A native Si interstitial in Si (charge -1, spin 1/2, about C2v symmetry, nucleus: Si with 5 Si at 2.35 to 2.46 Å, 2.46 Å from the atom with the most spin, mean of 2 alike) was studied in r2SCAN on HSE06 geometries (remark: probably depends on the cell's size; sensitive to the k-mesh; the isotropic part lacks core polarization), where its ²⁹Si a_iso equals 22.0 MHz and its ²⁹Si anisotropic hyperfine parameter b (with A∥ = a + 2b) equals 0.92 MHz.